Calculated properties

Q: What does MACE-MPA-0 (machine-learned potential) give for C3 Ge1 Si4 (#215) (-3% biaxial strain in the (001) plane)?
A: The E$_{strain}$ is 16.21 meV per atom and the average in-plane stress (σ$_{xx}$ + σ$_{yy}$)/2 (tensile > 0) is -6.779 GPa.

Q: What does PBEsol give for Al1 As1 Ga1 Sb1 (#25) (-2.4% biaxial strain in the (001) plane, other dimensions held)?
A: The E$_{strain}$ is 13.48 meV per atom and the average in-plane stress (σ$_{xx}$ + σ$_{yy}$)/2 (tensile > 0) is -3.667 GPa.

Task: estimate the BLYP result for As1 Bi1 O6 Sr1 (#149) (-1.2% biaxial strain in the (0001) plane).
Answer: E$_{strain}$ 3.494 meV per atom and average in-plane stress (σ$_{xx}$ + σ$_{yy}$)/2 (tensile > 0) -2.890 GPa

Q: What does AM05 give for chalcopyrite-type ZnSnSb$_2$ (+2.4% biaxial strain in the (001) plane)?
A: The E$_{strain}$ is 6.958 meV per atom and the average in-plane stress (σ$_{xx}$ + σ$_{yy}$)/2 (tensile > 0) is 1.506 GPa.

Task: estimate the PBEsol result for Ba2 Hf1 Se4 (#139) (+1.5% biaxial strain in the (001) plane).
Answer: E$_{strain}$ 4.426 meV per atom and average in-plane stress (σ$_{xx}$ + σ$_{yy}$)/2 (tensile > 0) 1.643 GPa

Q: What does r2SCAN give for luzonite-type In$_{0.25}$Ga$_{0.75}$N (+2% uniaxial strain along [110])?
A: The E$_{strain}$ is 3.694 meV per atom and the uniaxial stress (+ tensile, − compressive) is 4.792 GPa.

Task: estimate the PBEsol+U result for Mg1 O3 Zn2 (#119) (+1% biaxial strain in the (001) plane).
Answer: E$_{strain}$ 0.678 meV per atom and average in-plane stress (σ$_{xx}$ + σ$_{yy}$)/2 (tensile > 0) 1.010 GPa

Task: estimate the SevenNet-0 (machine-learned potential) result for C4 Ca3 Fe4 La1 (#107) (-1.5% biaxial strain in the (100) plane).
Answer: E$_{strain}$ 2.289 meV per atom and average in-plane stress (σ$_{xx}$ + σ$_{yy}$)/2 (tensile > 0) -1.512 GPa

Task: estimate the rVV10 result for S2 Te1 (#166) (-3% biaxial strain in the (0001) plane, other dimensions held).
Answer: E$_{strain}$ 17.69 meV per atom and average in-plane stress (σ$_{xx}$ + σ$_{yy}$)/2 (tensile > 0) -3.929 GPa

Task: estimate the SevenNet-0 (machine-learned potential) result for Nb4Ni4SiGe3 (I4mm) (+0.75% uniaxial strain along [110]).
Answer: E$_{strain}$ 0.146 meV per atom and uniaxial stress (+ tensile, − compressive) 0.439 GPa

Task: estimate the PBEsol result for coesite (SiO$_2$) (#15) (+0.5% biaxial strain in the (010) plane).
Answer: E$_{strain}$ 0.406 meV per atom and average in-plane stress (σ$_{xx}$ + σ$_{yy}$)/2 (tensile > 0) 1.133 GPa

Task: estimate the r2SCAN result for ordered Cd$_{0.4}$Zn$_{0.6}$O (#8) (+1.2% uniaxial strain along [100]).
Answer: E$_{strain}$ 0.708 meV per atom and uniaxial stress (+ tensile, − compressive) 1.433 GPa